First-principles data

At the r²SCAN+rVV10 level, CuIn2AsTe2 (Imm2) shows a ρ$_{calc}$ of 5.87 g/cc, an energy relative to competing phases of 58 meV/atom and a crystal binding energy relative to isolated atoms of 3.20 eV atom⁻¹. According to r2SCAN, MgZr3Tc2 (P4/mmm) has a ρ$_{calc}$ of 7.02 g/cc, an energy relative to competing phases of -6 meV/atom, a crystal binding energy relative to isolated atoms of 5.51 eV atom⁻¹ and a N(E$_{F}$) of 0.64 per eV per atom. At the r2SCAN level, MgNiIn$_{4}$ (Cmcm) shows a ρ$_{calc}$ of 7.00 g/cc, an energy relative to competing phases of 47 meV/atom, a crystal binding energy relative to isolated atoms of 2.76 eV atom⁻¹ and a N(E$_{F}$) of 0.34 per eV per atom. At the r2SCAN level, TbCuW$_{2}$O$_{8}$ (P$\bar{1}$) shows a ρ$_{calc}$ of 8.05 g/cc and an energy relative to competing phases of 22 meV/atom. At the r2SCAN level, ScCu$_{17}$Ag (R3m) shows a ρ$_{calc}$ of 8.43 g/cc, an energy relative to competing phases of 95 meV/atom, a crystal binding energy relative to isolated atoms of 3.82 eV atom⁻¹ and a N(E$_{F}$) of 0.35 per eV per atom. At the r²SCAN+rVV10 level, Cs4BaI6 (R-3c) shows a ρ$_{calc}$ of 4.12 g/cc, an energy relative to competing phases of 34 meV/atom and a crystal binding energy relative to isolated atoms of 3.13 eV atom⁻¹. According to r²SCAN+D4, SbAs (R3m) has a ρ$_{calc}$ of 6.30 g/cc, an energy relative to competing phases of -8 meV/atom and a N(E$_{F}$) of 0.09 per eV per atom. Measurements on SbAs (allemontite, R-3m) find a density of 6 g/cm³. According to r²SCAN+rVV10, Ba3Hf2Se7 (I4/mmm) has a ρ$_{calc}$ of 6.18 g/cc, an energy relative to competing phases of 50 meV/atom and a crystal binding energy relative to isolated atoms of 5.22 eV atom⁻¹. At the r2SCAN level, ZnGa$_{2}$GeN$_{4}$ (I$\bar{4}$2m) shows a ρ$_{calc}$ of 6.07 g/cc, an energy relative to competing phases of 6 meV/atom and a crystal binding energy relative to isolated atoms of 4.23 eV atom⁻¹. According to r²SCAN+U, LiFeO$_{2}$ (P4$_{1}$2$_{1}$2) has a ρ$_{calc}$ of 3.42 g/cc and an energy relative to competing phases of 26 meV/atom. Experimentally, LiFeO2 (cubic, Fm-3m) has a density of 4.368 g/cm³ (single crystal). According to r2SCAN, Co$_{2}$Al$_{5}$ (P6$_{3}$/mmc) has a ρ$_{calc}$ of 4.46 g/cc, an energy relative to competing phases of -17 meV/atom, a crystal binding energy relative to isolated atoms of 4.32 eV atom⁻¹ and a N(E$_{F}$) of 0.12 per eV per atom. In experiments on Co2Al5 (P63/mmc), the density is 4.329 g/cm³ (X-ray). According to r²SCAN+rVV10, Sc8C3OS4 (R-3m) has a ρ$_{calc}$ of 3.78 g/cc, an energy relative to competing phases of 18 meV/atom, a crystal binding energy relative to isolated atoms of 6.39 eV atom⁻¹ and a N(E$_{F}$) of 0.23 per eV per atom. According to HSE06, Mg$_{6}$ZnMnO$_{8}$ (P4/mmm) has a ρ$_{calc}$ of 4.27 g/cc and an energy relative to competing phases of 32 meV/atom. At the r2SCAN level, Sc$_{5}$BSe$_{4}$ (I4/m) shows a ρ$_{calc}$ of 4.70 g/cc, an energy relative to competing phases of 26 meV/atom, a crystal binding energy relative to isolated atoms of 5.27 eV atom⁻¹ and a N(E$_{F}$) of 0.38 per eV per atom. According to r2SCAN, Ba$_{3}$Mn$_{2}$RuO$_{9}$ (R3m) has a ρ$_{calc}$ of 6.38 g/cc, an energy relative to competing phases of 10 meV/atom and a crystal binding energy relative to isolated atoms of 5.38 eV atom⁻¹. According to r²SCAN+rVV10, CuUF6 (R-3) has a ρ$_{calc}$ of 5.97 g/cc, an energy relative to competing phases of 53 meV/atom and a crystal binding energy relative to isolated atoms of 5.10 eV atom⁻¹.